DFT results

[r²SCAN] amorphous InGaZnO4 (cooled at 270 K/ps), O atom (bonded to 2 Ga and 1 Zn; to 2 Ga and 2 Zn without the defect; 2.29 Å from the defect) at an O vacancy (charge +2; the missing O was bonded to 1 In, 2 Ga and 1 Zn; nearest metals Ga at 2.1 Å, In at 2.2 Å, Ga at 2.3 Å, Zn at 2.4 Å and Ga at 3.6 Å) (remark: not checked against measurements; a learned potential made the glass; without the cell's charged background, about 0.2 eV higher per unit of positive charge; with the core hole its sign may differ): initial-state O 1s core-level shift (CLS) from the mean O binding energy in the defect-free film = 0.28 eV, ΔE_B(O 1s, initial state) with respect to the same site in the defect-free cell = 0.63 eV
[r²SCAN] amorphous phase of In-Ga-Zn-O with 5:1:3 cation stoichiometry, O atom (bonded to 4 In; 3.91 Å from the defect) at an O vacancy holding two H (charge 0; as two H on metals; the missing O was bonded to 3 In and 1 Ga; nearest metals Ga at 1.9 Å, In at 2.3 Å, In at 2.3 Å, In at 2.4 Å and In at 3.5 Å) (remark: not checked against measurements; a learned potential made the glass; with the core hole its sign may differ): initial-state O 1s core-level shift (CLS) from the mean O binding energy in the defect-free film = 0.15 eV, ΔE_B(O 1s, initial state) with respect to the same site in the defect-free cell = 0.05 eV
[r²SCAN] amorphous In-Ga oxide (In:Ga = 2:1), O atom (bonded to 3 In and 1 Ga; 3.01 Å from the defect) at an O vacancy holding one H (charge +1; as H on metal; the missing O was bonded to 2 In and 1 Ga; nearest metals In at 2.0 Å, In at 2.1 Å, Ga at 2.8 Å, In at 3.1 Å and Ga at 3.2 Å) (remark: not checked against measurements; a learned potential made the glass; includes a lasting rearrangement of the glass; without the cell's charged background, about 0.2 eV higher per unit of positive charge; with the core hole its sign may differ): initial-state O 1s core-level shift (CLS) from the mean O binding energy in the defect-free film = -0.09 eV, ΔE_B(O 1s, initial state) with respect to the same site in the defect-free cell = -0.15 eV
[r²SCAN] amorphous phase of In-Ga-Zn-O with 3:1:2 cation stoichiometry, O atom (bonded to 4 In; 3.48 Å from the defect) at interstitial H (charge +1; as a hydroxyl; nearest metals Zn at 2.3 Å, Zn at 2.4 Å, In at 2.6 Å, In at 2.6 Å and In at 2.8 Å) (remark: not checked against measurements; a learned potential made the glass; without the cell's charged background, about 0.2 eV higher per unit of positive charge; with the core hole its sign may differ): initial-state O 1s core-level shift (CLS) from the mean O binding energy in the defect-free film = 0.61 eV, ΔE_B(O 1s, initial state) with respect to the same site in the defect-free cell = 0.30 eV
[r²SCAN] amorphous phase of In-Ga-Zn-O with 10:1:1 cation stoichiometry, O atom (bonded to 4 In; 2.82 Å from the defect) at interstitial H (charge +1; as a hydroxyl; nearest metals Zn at 2.4 Å, In at 2.6 Å, Ga at 2.6 Å, In at 2.7 Å and In at 2.8 Å) (remark: not checked against measurements; a learned potential made the glass; without the cell's charged background, about 0.2 eV higher per unit of positive charge; with the core hole its sign may differ): initial-state O 1s core-level shift (CLS) from the mean O binding energy in the defect-free film = 0.30 eV, ΔE_B(O 1s, initial state) with respect to the same site in the defect-free cell = 0.04 eV
[r²SCAN] amorphous Ga-Zn-O with Ga:Zn = 5:1, O atom (bonded to 3 Ga; 2.11 Å from the defect) at interstitial H (charge +1; as a hydroxyl; nearest metals Ga at 2.4 Å, Zn at 2.4 Å, Ga at 2.6 Å, Ga at 3.1 Å and Ga at 3.2 Å) (remark: not checked against measurements; a learned potential made the glass; without the cell's charged background, about 0.2 eV higher per unit of positive charge; with the core hole its sign may differ): initial-state O 1s core-level shift (CLS) from the mean O binding energy in the defect-free film = 0.36 eV, ΔE_B(O 1s, initial state) with respect to the same site in the defect-free cell = 0.40 eV
[r²SCAN] amorphous phase of In-Ga-Zn-O with 1:1:4 cation stoichiometry, O atom (bonded to 4 Zn; 2.73 Å from the defect) at an O vacancy holding one H (charge +1; as H on metal; the missing O was bonded to 4 Zn; nearest metals Zn at 1.9 Å, Zn at 2.1 Å, Zn at 2.4 Å, Zn at 2.8 Å and Zn at 2.9 Å) (remark: not checked against measurements; a learned potential made the glass; without the cell's charged background, about 0.2 eV higher per unit of positive charge; with the core hole its sign may differ): initial-state O 1s core-level shift (CLS) from the mean O binding energy in the defect-free film = 0.29 eV, ΔE_B(O 1s, initial state) with respect to the same site in the defect-free cell = 0.05 eV
[r²SCAN] amorphous phase of In-Ga-Zn-O with 4:1:1 cation stoichiometry, O atom (bonded to 3 In; 3.93 Å from the defect) at interstitial H (charge +1; as a hydroxyl; nearest metals In at 2.7 Å, In at 2.7 Å, In at 2.8 Å, In at 3.0 Å and In at 3.1 Å) (remark: not checked against measurements; a learned potential made the glass; the structure isn't a minimum in HSE06; includes a lasting rearrangement of the glass; without the cell's charged background, about 0.2 eV higher per unit of positive charge; with the core hole its sign may differ): initial-state O 1s core-level shift (CLS) from the mean O binding energy in the defect-free film = -0.42 eV, ΔE_B(O 1s, initial state) with respect to the same site in the defect-free cell = -0.01 eV
[r²SCAN] amorphous In-Ga-O with In:Ga = 3:1, O atom (bonded to 2 In and 1 Ga; 2.70 Å from the defect) at an O vacancy holding two H (charge 0; as two H on metals; the missing O was bonded to 2 In and 2 Ga; nearest metals Ga at 2.1 Å, In at 2.1 Å, Ga at 2.2 Å, In at 2.5 Å and Ga at 3.3 Å) (remark: not checked against measurements; a learned potential made the glass; with the core hole its sign may differ): initial-state O 1s core-level shift (CLS) from the mean O binding energy in the defect-free film = -0.53 eV, ΔE_B(O 1s, initial state) with respect to the same site in the defect-free cell = 0.04 eV
[r²SCAN] amorphous phase of In-Ga-Zn-O with 4:2:3 cation stoichiometry, O atom (neighbours Ga at 1.84 Å (which has 3 O), Zn at 1.90 Å (4 O), In at 2.08 Å (5 O); 2.02 Å from the defect) at an O vacancy holding one H (charge +1; as H on metal; the missing O was bonded to 2 In and 2 Ga; nearest metals Ga at 1.8 Å, Ga at 2.1 Å, In at 2.5 Å, In at 2.5 Å and Zn at 3.2 Å) (remark: not checked against measurements; a learned potential made the glass; without the cell's charged background, about 0.2 eV higher per unit of positive charge; with the core hole its sign may differ): initial-state O 1s core-level shift (CLS) from the mean O binding energy in the defect-free film = 0.16 eV, ΔE_B(O 1s, initial state) with respect to the same site in the defect-free cell = 0.57 eV
[r²SCAN] amorphous In-Ga-Zn oxide (In:Ga:Zn = 2:1:1), O atom (bonded to 1 In and 2 Ga; 3.47 Å from the defect) at an O vacancy holding one H (charge -1; as H on metal; the missing O was bonded to 1 In, 1 Ga and 1 Zn; nearest metals In at 2.2 Å, In at 2.6 Å, Ga at 3.3 Å, Zn at 3.6 Å and Ga at 3.8 Å) (remark: not checked against measurements; a learned potential made the glass; it may ionize in a larger cell; metals trap two of the electrons, and in HSE06 such forms are almost never as stable as charge +1; includes a lasting rearrangement of the glass; without the cell's charged background, about 0.2 eV higher per unit of positive charge; with the core hole its sign may differ): initial-state O 1s core-level shift (CLS) from the mean O binding energy in the defect-free film = 0.31 eV, ΔE_B(O 1s, initial state) with respect to the same site in the defect-free cell = -0.06 eV